Simulation summary

Zn$_{3}$P$_{2}$S$_{8}$ in P$\bar{4}$n2, Li on the Zn site, site 2a at 0 0 0 by r²SCAN with HSE06 band edges (remark: further charges may be stable) => unpaired electrons (charge 0) 1, unpaired electrons (charge -1) 0.00
Bi$_{3}$GaS$_{6}$ in Cmc2$_{1}$, N on the S site, site 8b at 0.16 0.24 0.78 by r²SCAN+rVV10 with HSE06 band edges => unpaired electrons (charge +3) 0.00, unpaired electrons (charge +2) 1, unpaired electrons (charge +1) 0.00, unpaired electrons (charge -1) 0.00